- orthorhombic perovskite GaYO3: HSE06 hybrid DFT volume 10.9 Å³/atom
- Cd2Pd18Zr4C (space group I4mm, #107), spin-restricted: r2SCAN meta-GGA volume 15.6 Å³/atom
- VAuP2Se6 (space group P1, #1): r²SCAN+rVV10 volume 23.5 Å³/atom
- ordered Sn0.5Ge0.5O2 (space group I41md, #109): r2SCAN meta-GGA volume 10.7 Å³/atom